First-principles data

Crystal	Space group	Case	Functional	Remark	Result	observed
molybdenum mononitride (MoN)	P3m1	-	WC	-	density of states within about 0.4 eV of the Fermi level 0.561 states/eV per atom	-
2H-molybdenum ditelluride	-	point defect Ti(Mo), 1 out of 8	DFT-HSE06	-	theoretical widest gap near the Fermi level 0.655 eV; theoretical gap between filled and empty levels 0.305 eV	undoped MoTe2 (2H, P63/mmc): band gap 1.0 eV (bulk, indirect)
Co5Pd3	I4/mmm	neutral point defect Co(Pd) (next to 10 Co and 2 Pd), supercell of 32 atoms	DFT-PBEsol	-	mean outward shift of the defect site's first shell of neighbours -0.054 Å; largest shift of a host atom 0.066 Å	-
MgIrGe	P-62m	-	DFT-r2SCAN	doubtful	density of states within about 0.2 eV of the Fermi level 0.323 states/eV per atom	-
PdTeO3	P21/m	two-dimensional (2D) nanosheet, 1L	DFT-r2SCAN	-	mean electron mass 1.35 m_e	-
In3Ga4AsSb6	P1	-	DFT-HSE06	-	theoretical widest gap near the Fermi level 0.349 eV; theoretical gap between filled and empty levels 0.349 eV	-
LaCo2Ga5	Immm	(100) facet, 7.9 Å thick	DFT-PBEsol	-	surface energy 1.44 J/m2	-
AcSCl	F-43m	(110) facet, 22.1 Å thick	DFT-HSE06	-	theoretical band gap 4.18 eV	-
Pt5Al	P-62m	(10-10) facet, 16.6 Å thick	DFT-HSE06	-	density of states within about 0.2 eV of the Fermi level 0.621 states/eV per atom	-
TaV2N	C2/m	(010) facet, 8.7 Å thick	DFT-r2SCAN	-	surface energy 2.42 J/m2	-
TiVC2	-	film, in (11-20) orientation,, around 7 Å in thickness, indices relative to the ordered structure's axes	DFT-HSE06	-	density of states within about 0.2 eV of the Fermi level 0.162 states/eV per atom; spin polarisation near the Fermi level 47.55 %; largest spin moment on one atom 1.163 μB	-
MnFeNi2	R3m	(11-20) facet, 7.3 Å thick	DFT-PBEsol	doubtful	surface energy 2.85 J/m2	-